Computed values

We ran rev-vdW-DF2//r2SCAN+rVV10 on the etch step (*O)2Si(OH)2 + H2O(g) + H2O(g) → (*O)Si(OH)3 + *OH + H2O(g) (H2O breaking the Si-O back bond, with a second H2O as the proton's relay; once the site has reacted with 1 H2O) on α-quartz SiO$_2$(10$\bar{1}$0) surface with 7.6 vicinal Si-OH groups per nm² (1.31 nm² cell) (remark: not checked against measurements; a better way to the gas may need less) and found that its desorption energy of the gas-phase product is 0.45 eV.